Calculated properties

r²SCAN gives P3SiZr2 (P-4m2) a density of states N(E) averaged over approximately E_F ± 0.2 eV of 0.265 states/eV per atom, a free-carrier plasma energy averaged over all directions of 4.135 eV, a basal-plane Drude plasma energy ħω_p of 4.894 eV, a Drude plasma frequency for light polarized along c of 1.845 eV, a directionally averaged resistivity–mean free path product of 19.96 10⁻¹⁶ Ω m² and a basal-plane ρλ of 14.61 10⁻¹⁶ Ω m².